First-principles data

monoclinic Pb2RbP5O15 (space group Pc, monoclinic) by DFT (r2SCAN) -> P 3p PDOS per atom integrated over occupied states 1.2, band center ε_3p − E_VBM of occupied P states -5.88 eV, O 2p PDOS per atom integrated over occupied states 5.0, band center ε_2p − E_VBM of occupied O states -3.10 eV
orthorhombic GaZn2Zr3 (space group Cmmm, orthorhombic) by DFT (r2SCAN) -> CIELAB lightness L* 76, color coordinate a* 1, CIELAB b* 0.00, CIELAB chroma C* 1
SrTiPt (space group P4/nmm) by DFT (r2SCAN) -> stiffness coefficient c11 121 GPa, stiffness coefficient c12 47.9 GPa, stiffness coefficient c13 38.9 GPa, stiffness coefficient c33 47.3 GPa, stiffness coefficient c44 25.9 GPa, stiffness coefficient c66 27.7 GPa
trigonal Cs3SmP2O8 (space group P-3m1, trigonal) by r2SCAN shifted to the HSE06 gap (remark: 4f levels left out) -> direct absorption edge (α = 1 μm⁻¹) 6.64 eV, calculated optical absorption onset relative to Eg 0.20 eV, direct absorption edge (α = 10 μm⁻¹) 7.17 eV, linear absorption coefficient (direct transitions, 589 nm) 0.00 per μm, maximum theoretical PV efficiency for a 0.5-micrometer-thick absorber (direct absorption only) 0.0 %